compound	space group	system	method	remark	ideal cleavage strength (rigid separation) [GPa]	critical opening δc at peak cohesive stress [angstrom]
carborundum	P6₃mc	cleavage along the (0001) plane, 4H crystal split into Si- and C-terminated halves between atomic planes separated by 1.89 Å	DFT-r2SCAN	not checked against measurements	57.3	0.52